DFT results

According to r2SCAN+D3(BJ), ordered Ta<sub>0.5</sub>Nb<sub>0.5</sub>S<sub>2</sub> (space group #187) has a D(E) averaged from about 0.2 eV below to about 0.2 eV above E<sub>F</sub> of 0.824 states/eV per atom.
According to MS1, V2PdLi (space group P4/mmm) has a D(E) averaged from about 0.2 eV below to about 0.2 eV above E<sub>F</sub> of 0.891 states/eV per atom.